Computed values

DFT (r2SCAN) gives Ag₈In (#139) a mean energy of a set of vacancies of 0.69 eV.
DFT (r2SCAN) predicts that MgMnGe (#129) has a mean energy of a set of vacancies of 1.48 eV.
DFT (r2SCAN) gives ThSc₂Fe₉ (#166) a mean energy of a set of vacancies of 1.95 eV.
DFT (r2SCAN) predicts that Ti2CuSi4 (Cmcm) has a mean energy of a set of vacancies of 1.41 eV.
DFT (r2SCAN) predicts that Ca5Sb3 (P63/mcm) has a mean energy of a set of vacancies of 1.11 eV.
DFT (r2SCAN) gives FeCo₅ (#65) a mean energy of a set of vacancies of 1.86 eV.
DFT (r2SCAN) predicts that Co₂MnGe (#225) has a mean energy of a set of vacancies of 1.24 eV.
DFT-LDA predicts that WAlSi (P3212) has a mean energy of a set of vacancies of 2.42 eV.
DFT (r2SCAN) gives Hf₂AlSi₂ (#71) a mean energy of a set of vacancies of 0.96 eV.
DFT (r2SCAN) gives CoNiSi (#62) a mean energy of a set of vacancies of 1.21 eV.
DFT (r2SCAN) predicts that LaRh6Sb4 (P-6m2) has a mean energy of a set of vacancies of 0.92 eV.
DFT (r2SCAN) gives C1b MnPtSb a mean energy of a set of vacancies of 1.68 eV.
DFT (r2SCAN) gives cubic ZrAl₃ a mean energy of a set of vacancies of 0.68 eV.
r2SCAN+rVV10 gives NiGeSb (Pbca) a mean energy of a set of vacancies of 1.98 eV.
DFT (r2SCAN) gives Y₁₂Cu₅Sb (#71) a mean energy of a set of vacancies of 1.31 eV.
DFT (r2SCAN) predicts that Y2Zr3Si4 (P21/c) has a mean energy of a set of vacancies of 2.25 eV.
r2SCAN+rVV10 gives Li2RhCu (Pmmm) a mean energy of a set of vacancies of 0.97 eV.
DFT (r2SCAN) predicts that Mn₄FeGe₃ (#162) has a mean energy of a set of vacancies of 1.10 eV.
DFT (r2SCAN) gives Rh₅Ge₃ (#55) a mean energy of a set of vacancies of 0.80 eV.
DFT (r2SCAN) predicts that HfMn6GaSn5 (P-6m2) has a mean energy of a set of vacancies of 1.05 eV.
DFT (r2SCAN) gives Tb₂Zn₂Ga₃ (#63) a mean energy of a set of vacancies of 1.68 eV.
DFT (r2SCAN) predicts that Ca6AuIn2 (P42/mnm) has a mean energy of a set of vacancies of 0.62 eV.
DFT (r2SCAN) gives Mn₂RuGe (#119) a mean energy of a set of vacancies of 1.24 eV.
DFT (r2SCAN) gives CeCoAl₄ (#51) a mean energy of a set of vacancies of 1.26 eV.
DFT (r2SCAN) gives CoAl₄ (#74) a mean energy of a set of vacancies of 1.44 eV.
DFT (r2SCAN) predicts that Fe₂Co₅Si (#55) has a mean energy of a set of vacancies of 1.49 eV.
DFT (r2SCAN) gives LaAg2Bi2 (Cmcm) a mean energy of a set of vacancies of 0.86 eV.
DFT (r2SCAN) predicts that NdMn₄Al₈ (#139) has a mean energy of a set of vacancies of 1.75 eV.
DFT (r2SCAN) predicts that Co₅Ni (#189) has a mean energy of a set of vacancies of 1.83 eV.
DFT (r2SCAN) predicts that TmNi₂Ge₂ (#139) has a mean energy of a set of vacancies of 1.36 eV.
DFT (r2SCAN) gives FeAl₄ (#229) a mean energy of a set of vacancies of 1.77 eV.
DFT (r2SCAN) predicts that Zr2CuAl5 (Pbam) has a mean energy of a set of vacancies of 1.74 eV.